Calculated properties

At the DFT (LDA) level, BiHgNaSr (#216) ((001)-plane biaxial strain: -4.5%, cell clamped out of plane) (remark: doubtful: the gap is so narrow that the bands may be inverted) shows a harmonic average of the effective mass of holes over crystal directions of 0.140 mₑ.